Computed values

## AlOs3YSi (P63/mmc, #194)
MACE-MPA-0 (machine-learned potential) results
G_VRH: 66.42 GPa
E_VRH: 179.2 GPa
second-order elastic constant C11: 270.8 GPa
second-order elastic constant C12: 160.1 GPa
second-order elastic constant C13: 154.8 GPa
second-order elastic constant C33: 301.1 GPa

## PdFeMn (Cm, #8)
PET-OMat-S (machine-learned potential) results
remark: doubtful
G_VRH: 47.28 GPa
E_VRH: 124.8 GPa
maximum phonon frequency at Γ (simulation cell): 259.6 cm^-1
Poisson's ratio (Voigt–Reuss–Hill average): 0.320
longitudinal wave velocity of the polycrystalline aggregate: 4.527 km s⁻¹
vt (polycrystal): 2.330 km s⁻¹

## wurtzite boron phosphide
GFN1-xTB (tight binding) results
G_VRH: 137.1 GPa
E_VRH: 321.0 GPa
second-order elastic constant C11: 360.8 GPa
second-order elastic constant C12: 76.57 GPa
second-order elastic constant C13: 43.21 GPa
second-order elastic constant C33: 417.7 GPa
measured: BP (F-43m): shear modulus 136 GPa, Young's modulus 324 GPa

## Ga3PAs2 (P3m1), on the lattice of In3PAs2
GFN1-xTB (tight binding) results
G_VRH: 23.81 GPa
E_VRH: 55.16 GPa
second-order elastic constant C11: 59.90 GPa
second-order elastic constant C12: 12.35 GPa
second-order elastic constant C13: 8.46 GPa
second-order elastic constant C33: 63.83 GPa